First-principles data

Crystal	Symmetry	Method	Remark	Result
Sr₂B₂S₅	P1, No. 1	r2SCAN	signs depend on the cell's orientation	second harmonic generation (SHG) coefficient d13 7.03 pm/V; second harmonic generation (SHG) coefficient d23 6.49 pm/V; second harmonic generation (SHG) coefficient d33 -4.50 pm/V; second harmonic generation (SHG) coefficient d32 3.67 pm/V; second harmonic generation (SHG) coefficient d12 -3.42 pm/V; second harmonic generation (SHG) coefficient d22 -3.25 pm/V
NaLa(SO₄)₂·H₂O	P3₁21, No. 152	r2SCAN	signs depend on the cell's orientation	second harmonic generation (SHG) coefficient d11 -0.01 pm/V
ordered In₀.₅Ga₀.₅PS₄	P222, No. 16	r2SCAN	signs depend on the cell's orientation	second harmonic generation (SHG) coefficient d14 2.84 pm/V
Cu₂La₂O₂SeS	P4mm, No. 99	r2SCAN	signs depend on the cell's orientation	second harmonic generation (SHG) coefficient d31 -1.15 pm/V; second harmonic generation (SHG) coefficient d33 -0.80 pm/V
Nb₂Ca₂O₇	P2₁, No. 4	r2SCAN	signs depend on the cell's orientation	second harmonic generation (SHG) coefficient d22 -6.89 pm/V; second harmonic generation (SHG) coefficient d16 -2.10 pm/V; second harmonic generation (SHG) coefficient d23 -0.85 pm/V; second harmonic generation (SHG) coefficient d14 -0.01 pm/V
YNbRh2Bi2	Pmn21	r2SCAN	signs depend on the cell's orientation	second harmonic generation (SHG) coefficient d31 220 pm/V; second harmonic generation (SHG) coefficient d32 -175 pm/V; second harmonic generation (SHG) coefficient d33 -28.5 pm/V
SrS3	P-421m	r2SCAN	signs depend on the cell's orientation	second harmonic generation (SHG) coefficient d14 -2.48 pm/V
Sr₂NO₆H₃	P6̄2m, No. 189	r2SCAN	signs depend on the cell's orientation	second harmonic generation (SHG) coefficient d11 -0.48 pm/V
BeSiAsP	Cc	r2SCAN	signs depend on the cell's orientation	second harmonic generation (SHG) coefficient d32 22.8 pm/V; second harmonic generation (SHG) coefficient d31 -22.8 pm/V; second harmonic generation (SHG) coefficient d11 9.39 pm/V; second harmonic generation (SHG) coefficient d12 -1.64 pm/V; second harmonic generation (SHG) coefficient d13 -1.14 pm/V; second harmonic generation (SHG) coefficient d33 0.30 pm/V
Ge₂B₂O₅	P1, No. 1	r2SCAN	signs depend on the cell's orientation	second harmonic generation (SHG) coefficient d12 -1.39 pm/V; second harmonic generation (SHG) coefficient d13 1.23 pm/V; second harmonic generation (SHG) coefficient d33 -1.06 pm/V; second harmonic generation (SHG) coefficient d11 0.88 pm/V; second harmonic generation (SHG) coefficient d16 0.88 pm/V; second harmonic generation (SHG) coefficient d22 -0.82 pm/V
hexagonal CdLiBO₃	-	r2SCAN	signs depend on the cell's orientation	second harmonic generation (SHG) coefficient d11 2.88 pm/V; second harmonic generation (SHG) coefficient d22 -1.52 pm/V
Ba3SrZn2W2O12	R3m	r2SCAN	signs depend on the cell's orientation	second harmonic generation (SHG) coefficient d33 -0.25 pm/V; second harmonic generation (SHG) coefficient d22 0.18 pm/V; second harmonic generation (SHG) coefficient d31 0.07 pm/V
C4H12BKO12Sr	P1	r2SCAN	signs depend on the cell's orientation	second harmonic generation (SHG) coefficient d31 0.43 pm/V; second harmonic generation (SHG) coefficient d14 -0.36 pm/V; second harmonic generation (SHG) coefficient d32 0.29 pm/V; second harmonic generation (SHG) coefficient d22 -0.27 pm/V; second harmonic generation (SHG) coefficient d13 -0.18 pm/V; second harmonic generation (SHG) coefficient d23 0.12 pm/V
AlInTe₃	Cc, No. 9	r2SCAN	signs depend on the cell's orientation	second harmonic generation (SHG) coefficient d33 -202 pm/V; second harmonic generation (SHG) coefficient d11 82.5 pm/V; second harmonic generation (SHG) coefficient d12 -60.3 pm/V; second harmonic generation (SHG) coefficient d32 47.5 pm/V; second harmonic generation (SHG) coefficient d31 40.4 pm/V; second harmonic generation (SHG) coefficient d13 -2.61 pm/V
SnSc₂MgO₆	R3, No. 146	r2SCAN	signs depend on the cell's orientation	second harmonic generation (SHG) coefficient d33 -3.47 pm/V; second harmonic generation (SHG) coefficient d11 1.67 pm/V; second harmonic generation (SHG) coefficient d31 1.29 pm/V; second harmonic generation (SHG) coefficient d22 0.39 pm/V
Y₂C₃O₉	I2₁3, No. 199	r2SCAN	signs depend on the cell's orientation	second harmonic generation (SHG) coefficient d14 0.78 pm/V
ordered ZnSe₀.₂₅S₀.₇₅	R3m, No. 160	r2SCAN	signs depend on the cell's orientation	second harmonic generation (SHG) coefficient d33 14.6 pm/V; second harmonic generation (SHG) coefficient d22 10.0 pm/V; second harmonic generation (SHG) coefficient d31 -6.86 pm/V
VBO4	I-4	r2SCAN	signs depend on the cell's orientation	second harmonic generation (SHG) coefficient d31 -7.09 pm/V; second harmonic generation (SHG) coefficient d14 3.62 pm/V
AlZn₂AgO₄	I4̄2m, No. 121	r2SCAN	signs depend on the cell's orientation	second harmonic generation (SHG) coefficient d14 21.7 pm/V
ordered Mg₀.₅Zn₀.₅Se	Pmc2₁, No. 26	r2SCAN	signs depend on the cell's orientation	second harmonic generation (SHG) coefficient d33 8.87 pm/V; second harmonic generation (SHG) coefficient d32 -4.39 pm/V; second harmonic generation (SHG) coefficient d31 -3.88 pm/V
Ca3GeS4	Pmm2	r2SCAN	signs depend on the cell's orientation	second harmonic generation (SHG) coefficient d31 -149 pm/V; second harmonic generation (SHG) coefficient d33 -38.7 pm/V; second harmonic generation (SHG) coefficient d32 -4.92 pm/V
CaP	P6̄m2, No. 187	r2SCAN	signs depend on the cell's orientation	second harmonic generation (SHG) coefficient d22 -9.76 pm/V
SrBF₁₀P	P6̄2m, No. 189	r2SCAN	signs depend on the cell's orientation	second harmonic generation (SHG) coefficient d11 0.01 pm/V
CoAsS	P2₁3, No. 198	r2SCAN	signs depend on the cell's orientation	second harmonic generation (SHG) coefficient d14 -11.0 pm/V